## HfO₂(1̄11) (monoclinic, hydroxylated, 2.3 terminal OH nm⁻² + 2.3 bridging OH nm⁻²), C atom (in C8H21HfN2O; bonded to 3 H and C; one of 4 alike) of the adsorbed product of the step O-Hf(NEt2)3* + H2O → O-Hf(NEt2)2(OH)* + HNEt2 (earlier: Hf(NEt2)4 binds at O-H and loses NEt2 as HNEt2), coverage 0.76 per nm²
r2SCAN ΔSCF on r2SCAN+rVV10 geometries results
remark: its lab check passed, but had no case like this; the product may have lower forms
binding energy Eb of the carbon 1s level with respect to the vacuum level of the surface without adsorbates (calibrated to one measured line): 289.69 eV